DFT results

Au in Fm-3m, N trapped at a vacancy, N next to 3 Au by r2SCAN → minimum N-Au distance 2.08 Å, off-center displacement of N from the vacancy at the nearest ideal Au site 1.34 Å
(-111) facet of monoclinic ZrO$_{2}$ hydroxylated to 4.5 bridging OH sites per nm², band of the Zr-O stretch of O bonded to Hf and Zr (mixed with the antisymmetric Zr-O stretch of O bonded to Hf and three Zr; one mode per cell) at the reacting site before the step O-HfCl3* + H2O → O-HfCl2(OH)* + HCl (earlier: HfCl4 binds at O-H and loses Cl as HCl), cell area 1.3 nm² by PBEsol (remark: not checked against measurements; less sure, as it couples to atoms that were held) → infrared intensity per cell for polarization perpendicular to the surface 23 km/mol